Computed values

| Compound | Space group | System | Method | Result |
|---|---|---|---|---|
| SnWO5 | I4mm | - | GGA-PBE | electron effective mass 1.00 m_0 |
| Ru2Al3 | P63/mmc | - | LAK | density of states within about 0.2 eV of the Fermi energy 0.451 states/eV per atom |
| vanadium diselenide | - | sheet, -3% uniaxial strain along the shortest lattice vector | GGA-PBE | density of states within about 0.2 eV of the Fermi energy 0.499 states/eV per atom; degree of spin polarisation around EF -12.76 %; max. atomic spin moment ms 0.654 μB; strain energy 6.853 meV/atom; in-plane uniaxial stress (+ tensile, − compressive) -2.116 N/m |
| In3GaN4 | P3m1 | - | r²SCAN | calculated electronic band gap 0.19 eV |